DFT results

L12 zirconium trialuminide [Pm-3m] / phonons alone in PBEsol, at 300 K / mean free path of electrons at 300 K: 10.8 nm
SrLuS2 [R-3m] / phonons alone in PBEsol, at 300 K / mean free path of electrons at 300 K: 9.5 nm
Li2AgSn2 [I4_1/amd] / phonons alone in PBEsol, at 300 K / mean free path of electrons at 300 K: 13.7 nm
NaNb2CS2 [P-3m1] / phonons alone in PBEsol, at 300 K / mean free path of electrons at 300 K: 3.2 nm
strontium diazenide [I4/mmm] / phonons alone in PBEsol, at 300 K / mean free path of electrons at 300 K: 9.3 nm
titanium monosilicide [Cmcm] / phonons alone in PBEsol, at 300 K / mean free path of electrons at 300 K: 16.0 nm
Ta2Os [I4/mmm] / phonons alone in PBEsol, at 300 K / mean free path of electrons at 300 K: 5.5 nm
Zr3C [P63/mmc] / phonons alone in r²SCAN, at 300 K / mean free path of electrons at 300 K: 6.9 nm
LuCo2Ge2 [I4/mmm] / phonons alone in PBEsol, at 300 K / mean free path of electrons at 300 K: 8.7 nm
BaPtGe3 [I4mm] / phonons alone in PBEsol, at 300 K / mean free path of electrons at 300 K: 10.1 nm
NaPdH [P-6m2] / phonons alone in PBEsol, at 300 K / mean free path of electrons at 300 K: 22.4 nm
ThIrAu [I4/mmm] / phonons alone in PBEsol, at 300 K / mean free path of electrons at 300 K: 20.9 nm
MgTiB4 [P6/mmm] / phonons alone in PBEsol, at 300 K / mean free path of electrons at 300 K: 29.8 nm
Zr2RuPd [Fm-3m] / phonons alone in PBEsol, at 300 K / mean free path of electrons at 300 K: 3.1 nm
Zr2CCl2 [P-3m1] / phonons alone in PBEsol, at 300 K / mean free path of electrons at 300 K: 8.8 nm
KBa3Ge4 [Pmm2] / phonons alone in PBEsol, at 300 K / mean free path of electrons at 300 K: 4.4 nm
rock salt niobium carbide / phonons alone in PBEsol, at 300 K / mean free path of electrons at 300 K: 4.2 nm
Zr7Sn [P4/mmm] / phonons alone in PBEsol, at 300 K / mean free path of electrons at 300 K: 1.8 nm
Lu2RhIr [Fm-3m] / phonons alone in r²SCAN, at 300 K / mean free path of electrons at 300 K: 50.0 nm
Zr2B2S [P63/mmc] / phonons alone in PBEsol, at 300 K / mean free path of electrons at 300 K: 34.3 nm
Nb2PN [P63/mmc] / phonons alone in PBEsol, at 300 K / mean free path of electrons at 300 K: 1.8 nm
ScTiGe [P4/nmm] / phonons alone in PBEsol, at 300 K / mean free path of electrons at 300 K: 4.2 nm
Nb2TcOs [Fm-3m] / phonons alone in r²SCAN, at 300 K / mean free path of electrons at 300 K: 3.7 nm
CaCuZnSi2 [I-4m2] / phonons alone in PBEsol, at 300 K / mean free path of electrons at 300 K: 17.7 nm